DFT results

Q: What does PBEsol give for a (100) slab of orthorhombic intermetallic NaSn₂ [Fmmm, #69] (9.3 Å slab)?
A: The mean NN distance is 3.088 Å, the geometric slab thickness excluding atomic radii is 7.290 Å and the min. internuclear distance is 2.953 Å.

Task: estimate the PBEsol result for a (112̄0) slab of rhombohedral yttrium aluminum nitride YAlN₂ [R3̄m, #166] (8.0 Å slab).
Answer: mean NN distance 2.059 Å, geometric slab thickness excluding atomic radii 6.704 Å and min. internuclear distance 1.962 Å

Task: estimate the PBEsol result for a (10-10) film of SrIn2 (about 9 Å thick, with Mg for the outermost In).
Answer: mean NN distance 3.169 Å, separation of the outermost nuclei along the surface normal 7.757 Å and distance from a substituted site to the nearest host atom in the film 3.109 Å

Task: estimate the PBE+D3(BJ) result for a sheet of InGaSe2 [R3m] (3 layers).
Answer: mean NN distance 2.573 Å, separation of the outermost nuclei along the surface normal 21.40 Å and mean interlayer spacing ⟨d⟩ 8.140 Å